First-principles data

Calculations on O vacancy in ZnTaO3F in P-1 (site 2i at 0.24 0.31 0.5) with DD-RSH-CAM (remark: further charges may be stable) yield a trap depth E<sub>c</sub> − E<sub>t</sub> (-/2-) of 0.68 eV.